Computed values

| Compound | Symmetry | System | Theory | Remark | Result |
|---|---|---|---|---|---|
| Y2Zn17 | R-3m, rhombohedral | - | MS-B86bl | - | DOS within ~0.4 eV of E_F 0.229 states/eV per atom |
| FePd4Zn | P4/mmm | +3.6% shear strain between [110] and [001] | DFT (r2SCAN) | not the ground state | DOS within ~0.4 eV of E_F 0.522 states/eV per atom; maximum site-projected spin moment 3.386 μ_B |
| PbMn5S6 | P3m1 | - | DFT-PBEsol | - | DOS within ~0.4 eV of E_F 0.553 states/eV per atom; spin polarization near E_F -21.79 %; maximum site-projected spin moment 4.126 μ_B |
| MgY2Ag | P4mm | - | DFT-PBEsol | - | DOS within ~0.4 eV of E_F 1.027 states/eV per atom |
| Ir4Li3MgZn4 | Cm, monoclinic | - | DFT (r2SCAN) | - | DOS within ~0.4 eV of E_F 0.578 states/eV per atom |
| B2Fe2Mg | I4/mmm, tetragonal | - | SOGGA11 | - | DOS within ~0.4 eV of E_F 0.544 states/eV per atom; maximum site-projected spin moment 1.262 μ_B; E_MCA (positive: easy axis, negative: easy plane) 0.097 meV atom⁻¹; K_u 1.596 MJ/m³; orbital moment m_orb of the most strongly magnetic element 0.042 μ_B |
| Al5NbTi6 | P2/m, monoclinic | pressurized to 12 GPa | DFT-PBEsol | - | DOS within ~0.4 eV of E_F 0.760 states/eV per atom |
| AgAuTe8Tl2 | P-1, triclinic | - | EV93 | - | DOS within ~0.4 eV of E_F 0.516 states/eV per atom |